compound & symmetry & system & method & result \\
\hline
LiGd2MoO6 & P-1 & element: Li & the filling of voids (a learned potential's choice of filling) & number of Li atoms inserted per formula unit 1 \\
cubic Yb$_3$InF & Pm$\bar{3}$m & - & r2SCAN meta-GGA & bulk modulus K 46 GPa \\
Mg8Ti3SiO16 & P-4m2 & - & r2SCAN meta-GGA & magnetic moment 0.0 μ_B/atom \\
α-SnSe & - & - & DD-r2SCANH with spin-orbit coupling & DD-r²SCANH direct–fundamental gap difference E$_g$,dir − E$_g$ 0.30 eV \\